Calculated properties

PBEsol on HSE06 geometries predicts that a pair made of C replacing As and antisite Ga on the As sublattice in gallium monoarsenide (charge 0, spin 1/2, about Cs symmetry, nucleus: Ga with 1 Ga at 2.38 Å and 3 As at 2.45 to 2.47 Å, 2.38 Å from the atom with the most spin) (remark: probably depends on the cell's size) has a net spin on the atom (in its Voronoi cell) of 0.003 electrons.
harmonic transition-state theory on RPBE//rev-vdW-DF2 predicts that the bond scission of adsorbed CFO that gives CF* and O* on rhodium (100) has a log10 of the forward rate constant in s⁻¹ (200 °C) of 1.6, a log10 of the forward rate constant in s⁻¹ (300 °C) of 3.6, a log10 of the forward rate constant in s⁻¹ (400 °C) of 5.0 and a log10 of the backward rate constant in s⁻¹ (300 °C, per site at unit coverages) of 2.8.
HSE06 on r²SCAN geometries predicts that an H atom (neighbours Ga at 1.54 Å (which has 3 O), Zn at 2.23 Å (4 O); nearest O at 2.63 and 2.66 Å) at an O vacancy holding one H (charge 0; as H on metal; the missing O was bonded to 2 Ga and 1 Zn; nearest metals Ga at 1.6 Å, Zn at 2.1 Å, Ga at 2.8 Å, Ga at 3.1 Å and Ga at 3.2 Å) in amorphous Ga-Zn oxide (Ga:Zn = 5:1) (remark: a learned potential made the glass; this form is never the stable one in HSE06) has a net s spin on the atom (in its PAW sphere) of 0.001 electrons.
r²SCAN predicts that an O atom (bonded to 3 In and 1 Zn; 3.38 Å from the defect) at interstitial H (charge +1; as a hydroxyl; nearest metals Zn at 2.5 Å, In at 2.6 Å, In at 2.7 Å, In at 3.1 Å and Zn at 3.1 Å) in indium zinc oxide (amorphous, 2 In per 1 Zn) (remark: such values missed their lab check; a learned potential made the glass; includes a lasting rearrangement of the glass) has a quadrupole coupling C_Q of ¹⁷O of 2.76 MHz and a field-gradient asymmetry η of 0.85.
HSE predicts that a pair made of Cl replacing O and Hf replacing Al in alpha-aluminum(III) oxide (charge +1, spin 1/2, about C1 symmetry, nucleus: O with 3 Al at 1.81 to 1.96 Å and 1 Hf at 2.01 Å, 2.01 Å from the atom with the most spin) has an isotropic ¹⁷O hyperfine coupling a of 1.28 MHz, an axial ¹⁷O hyperfine coupling b (A∥ = a + 2b) of -6.51 MHz, a quadrupole coupling eQVzz/h of ¹⁷O of 2.09 MHz, a field-gradient asymmetry η of 0.38, a net spin on the atom (in its Voronoi cell) of 0.065 electrons and a net p spin on the atom (in its PAW sphere) of 0.016 electrons.
HISS gives interstitial H near the interface of Si4O5N2 on Si(001) (1.3 Å into the Si from interface 1, bonded to 1 N at charge +1, bonded to 1 Si at charge -1, Fermi level at the VBM of Si, against H2 molecules) (remark: one site in one model; not checked against measurements) a formation energy (charge -1) of 2.11 eV.
GGA-PBEsol gives interfacial diffusion of Ti at the Cu(111)/TaN(0001) coincidence interface with Ta-terminated WC-type TaN (4:3 coincidence cell, rotation angle 30°, TaN strained by -0.6% and -0.6%) (remark: the same calculation in r2SCAN missed its lab check; an idealized interface) an energy of the substitutional Ti above the most stable state of Ti there of 0.00 eV and an energy of the pair of substitutional Ti and a vacancy on Cu sites above the most stable state of Ti there of 0.59 eV.
B3LYP-D4/C-PCM gives the cleavage of the Si–O bond by H$_{3}$PO$_{4}$ in water for the Si(OH)$_{2}$F-OSiH$_{3}$ cluster model of SiO$_{2}$ (1 additional explicit water molecule(s), etchant 1 mol/L, associative pathway) (remark: this method missed its lab check) a Gibbs energy rise at 25 °C (between the two points that set ωB97M-V's barrier) of 56.4 kJ/mol.
r²SCAN+rVV10 predicts that a C atom (in C8H20N2OTa; bonded to 2 H, N and C; C-N 1.46 Å, C-C 1.52 Å) of the adsorbed product of the step O-Ta(NtBu)(NEt2)2* + H2O → O-Ta(NtBu)(NEt2)(OH)* + HNEt2 (earlier: Ta(NtBu)(NEt2)3 binds at O-H and loses NEt2 as HNEt2) on amorphous Ta$_{2}$O$_{5}$ surface with OH at an areal density of 4.7 nm⁻² (coverage 0.79 × 10¹⁴ cm⁻²) (remark: one small patch, and a learned potential made the glass; the surface is metastable, as it has a lower form; the product may have lower forms) has a shortest bond length C-H of 1.09 Å, a longest bond length C-H of 1.10 Å and a height above the adsorbate-free surface's top heavy atom of 0.5 Å.
r²SCAN+rVV10 gives a short-circuited RhAl(110)/ZrO$_{2}$(001)/RhAl(110) capacitor with a ferroelectric Pca2_1 film (8 cation planes thick, CsCl-type RhAl strained to fit the film, abrupt single-domain model, polarization counted from cubic fluorite, polarized from bottom to top, with one O moved from the film's outermost layer into the electrode at the bottom interface, one per 80 Å², neutral cell, planes counted from the interface that the polarization points away from) (remark: not checked against measurements; the moved atom left the layer that it was put in) a density of states at the Fermi level in cation plane 7 of 0.0046 per eV per cation and a density of states at the Fermi level in cation plane 8 of 0.081 per eV per cation.
RPBE//r²SCAN+rVV10 predicts that the etch step (*N)(*O)2SiF + HF(g) + NH3(g) → (*N)(*O)SiF2 + *OH + NH3(g) (HF breaking the Si-O back bond, with NH3 as the proton's relay) on amorphous Si2N2O with 1.7 NH2, 3.4 OH and 3.4 NH per nm² (at the Si that starts bonded to F at 1.59, O at 1.62, O at 1.62 and N at 1.70 Å, whose 1.62 Å bond breaks, 1.18 nm² cell) (remark: r2SCAN+rVV10 missed its lab check on barriers; a higher saddle may lie on the way; a proton is already shared or passed in the adsorbed state; its edge-sharing tetrahedra may be unusually reactive; one patch of a glass that a learned potential made; one site of one small amorphous model; the saddle covers only a later part of the step; the surface is metastable, as it has a lower form) has an activation barrier (from the adsorbed state) of 0.99 eV and an overall barrier (largest rise from any state to a later one, desorption included) of 0.99 eV.
DD-RSH-CAM predicts that an interstitial Ru atom in sellaite (magnesium difluoride) (remark: a lower state may be missing; less sure for a partly filled d or f shell; the host's gap may be too wide; this method missed its lab check) has a transition level above valence band (+3/+2) of 6.40 eV, a transition level below conduction band (+3/+2) of 7.81 eV, a transition level above valence band (+2/+1) of 8.57 eV, a transition level below conduction band (+2/+1) of 5.64 eV, a transition level above valence band (+1/0) of 10.56 eV and a transition level below conduction band (+1/0) of 3.65 eV.
RPBE//rev-vdW-DF2 predicts that the reaction Co(iPr-amd)2(g) + 4 SiH2I2(g) → CoSi2(s) + 2 SiI4(g) + 4 CH3CCH(g) + 2 CH3CN(g) + 10 H2(g) + N2(g) (iPr-amd: N,N'-diisopropylacetamidinate) (remark: this method missed its lab check, putting depositions too far uphill) has an electronic reaction energy of 9.02 eV, a reaction free energy with each gas at 1 bar (200 °C) of -2.29 eV, a reaction free energy with each gas at 1 bar (300 °C) of -4.22 eV and a reaction free energy with each gas at 1 bar (400 °C) of -6.17 eV.
HSE06 on r²SCAN geometries gives an O atom (bonded to 1 In and 2 Zn; 2.98 Å from the defect) at an O vacancy (charge +2; the missing O was bonded to 2 In and 2 Zn; nearest metals In at 2.4 Å, In at 2.7 Å, Zn at 2.7 Å, Zn at 2.7 Å and Zn at 2.7 Å) in indium zinc oxide (amorphous, 1 In per 1 Zn) (remark: such values missed their lab check; a learned potential made the glass) a quadrupole coupling C_Q of ¹⁷O of -4.17 MHz.
ωB97M-V//ωB97X-D3(BJ) (ωB97X-V for some structures) predicts that the product complex for the gas-phase ligand-exchange reaction WH$_{2}$(O)F$_{2}$ + BH$_{3}$ → WH$_{3}$(O)F + BH$_{2}$F (spin-zero state) (remark: not checked against measurements) has an enthalpy at 298 K relative to the separated reactants of -117.2 kJ/mol.
r²SCAN+rVV10 predicts that a single Cr adatom at an A step (with a square microfacet) of Ru(0001) (remark: this method missed its lab check on barriers; functionals disagree on its spin; the slab's magnetism may be an artefact) has a hopping barrier on the upper terrace of 0.172 eV, a hopping barrier along the step's foot of 0.495 eV, a barrier for descending the step by exchange, from its upper edge of 0.695 eV and a Ehrlich-Schwoebel barrier by exchange (descent saddle less terrace saddle) of 0.709 eV.